TaAlSe2S2 (P-1, no. 2) was studied in OFR2, where its density of states within about 0.4 eV of the Fermi level equals 0.173 states/eV per atom.
Within vdW-DF-cx, Bi incorporated on the Mo sublattice (site 1 of 2) in SnVMo2S8 (P3m1, no. 156) (1 in 6) is found to have a density of states within about 0.4 eV of the Fermi level of 0.303 states/eV per atom, a spin polarisation near the Fermi level of -16.60 % and a largest spin moment on one atom of 0.856 μB.
Ga incorporated on the Cu sublattice in CuO (P42/mmc, no. 131) (1 in 16) was studied in PBEsol, where its density of states within about 0.4 eV of the Fermi level equals 0.561 states/eV per atom.
Within r2SCAN+SOC, Si substituting for In (site 2 of 3) in Ca2AgIn8 (P4/mmm) (1 in 32) is found to have a density of states within about 0.4 eV of the Fermi level of 0.407 states/eV per atom.
Within PBEsol, Ba2Ir3O9 (I23) is found to have a density of states within about 0.4 eV of the Fermi level of 0.540 states/eV per atom.
Within r²SCAN, a neutral Cu-on-Pt antisite defect in CuPt2W (P4/mmm, no. 123) (32-atom cell) is found to have a density of states within about 0.4 eV of the Fermi level of 0.448 states/eV per atom.
Zn incorporated on the Pt sublattice in PtLa4 (I4/m, no. 87) (1 in 5) was studied in r2SCAN+SOC, where its density of states within about 0.4 eV of the Fermi level equals 1.228 states/eV per atom.
A neutral Se vacancy (site 2 of 4) in HfZr2TaSe8 (C2/m) (24-atom cell) was studied in HSE06+D3(BJ), where its density of states within about 0.4 eV of the Fermi level equals 0.360 states/eV per atom.
Within r2SCAN+SOC, PdSnF6 (P-31c) (remark: doubtful: the average over energy may be far from the value at the Fermi level itself, and can even change the other way) is found to have a density of states within about 0.4 eV of the Fermi level of 0.628 states/eV per atom.
Within r²SCAN, Ti2Co3Ir (R-3m) is found to have a density of states within about 0.4 eV of the Fermi level of 1.340 states/eV per atom.
Pt incorporated on the Ni sublattice in Ni6ScSi6 (P6/mmm, no. 191) (16.7% Pt) was studied in PBEsol, where its density of states within about 0.4 eV of the Fermi level equals 0.461 states/eV per atom.
Sn incorporated on the Ga sublattice in Al5Ga (P-6m2, no. 187) (1 in 4) was studied in r2SCAN+D3(BJ), where its density of states within about 0.4 eV of the Fermi level equals 0.369 states/eV per atom.
Within LDA, HfRuNiZn (Pmmm) is found to have a density of states within about 0.4 eV of the Fermi level of 0.269 states/eV per atom.
Pt3TeSSe4 (P3m1, no. 156) was studied in HSE06+D3(BJ), where its density of states within about 0.4 eV of the Fermi level equals 0.155 states/eV per atom.
Na incorporated on the W sublattice in W2C (P-31m, no. 162) (1 in 18) was studied in HSE06, where its density of states within about 0.4 eV of the Fermi level equals 0.354 states/eV per atom.
Within LDA, PbAl7Cu4Ca (P1, no. 1) (far pair) (remark: doubtful: the cells may differ in a second way, such as a distortion that only some of them made, so their differences needn't come from the stated change) is found to have a density of states within about 0.4 eV of the Fermi level of 0.290 states/eV per atom.